1. monoclinic magnesium pyrophosphate in #14: r2SCAN0 computed band-gap energy 8.8 eV
2. Au3Ag6In2 in C2/m: HSE06 hybrid DFT computed band-gap energy 0.0 eV
3. tetragonal ZnCu2O4 in #88, -1.2% biaxial strain in the (001) plane: r2SCAN meta-GGA computed band-gap energy 0.8 eV
4. tetragonal Pt7LuCa2P3 in #119: HSEsol computed band-gap energy 0.0 eV
5. tetragonal ZnHgPbTe3 in #107, at 4 GPa: DFT (PBEsol) computed band-gap energy 0.0 eV
6. CoAu5Al2Bi2 in P3m1, on the lattice of CoAu5In2Bi2: DFT (PBEsol) computed band-gap energy 0.0 eV
7. trigonal NbZrHf2S8 in #156, -1.6% uniaxial strain along [1-100]: r2SCAN+D3(BJ) computed band-gap energy 0.0 eV
8. tetragonal La5As4Sb in #139, +0.75% biaxial strain in the (001) plane: r2SCAN meta-GGA computed band-gap energy 0.0 eV
9. hexagonal ZnV4C2As in #187, +1.5% uniaxial strain along [11-20]: HSE06 hybrid DFT computed band-gap energy 0.0 eV
10. trigonal PtSn2Se6 in #164: r2SCAN+rVV10 computed band-gap energy 0.2 eV
11. orthorhombic AlGaIn2N4 in #38, +1% uniaxial strain along [100], other dimensions held: B3PW91 computed band-gap energy 2.1 eV
12. In3AlP3As in P3m1, -2.25% biaxial strain in the (0001) plane, other dimensions held: HSE06 hybrid DFT computed band-gap energy 1.5 eV
13. tetragonal SnHf2GeO8 in #119: B3PW91 computed band-gap energy 5.2 eV
14. monoclinic Al6AsP5 in #8, +2% uniaxial strain along [001]: LAK computed band-gap energy 2.2 eV
15. tetragonal In2Mg in #139: HSE06 hybrid DFT computed band-gap energy 0.0 eV
16. tetragonal BiTi2Hf2Sb in #107: HSE06 hybrid DFT computed band-gap energy 0.0 eV
17. orthorhombic AgCu in #51, on the lattice of AgAu: HSE06 hybrid DFT computed band-gap energy 0.0 eV
18. monoclinic PtSn2S6 in #12, -1.5% biaxial strain in the (001) plane: DFT-LDA computed band-gap energy 1.3 eV
19. orthorhombic NbY3O7 in #63: PBE0 computed band-gap energy 5.2 eV
20. stannite-type HgCu2GeS4, +1% biaxial strain in the (100) plane: HSE12+SOC computed band-gap energy 1.6 eV [experiment: unstrained HgCu2GeS4 (high-temperature orthorhombic, Pmn21): band gap = 1.6 eV]
21. rhombohedral V3HfO6 in #148, -2.4% biaxial strain in the (0001) plane: HSE06 hybrid DFT computed band-gap energy 2.5 eV
22. tetragonal Sn2CdS3 in #139, I4mm order: HSE06 hybrid DFT computed band-gap energy 0.0 eV
23. tetragonal TlMoOF2 in #123, P4/mmm order: HSEsol computed band-gap energy 0.0 eV
24. tetragonal Ga2In3N5 in #119: HSE06 hybrid DFT computed band-gap energy 1.1 eV